First-principles data

r²SCAN molecular dynamics predicts that one impact of a neutral 25 eV O atom on adsorbate-free Cu(111) (0° off normal, aimed 0.1 Å from the uppermost Cu, initial line of flight 0.10 Å from top Cu and 1.36 Å from Cu at depth 2.1 Å, T_sub = 0 K) (remark: one trajectory, not a mean) has a greatest depth of the O (below the host's highest atom, negative above it) of -1.01 Å, a closest approach of the projectile to any Cu atom of 1.05 Å and a greatest recoil energy of any of the slab's Cu atoms of 16.33 eV.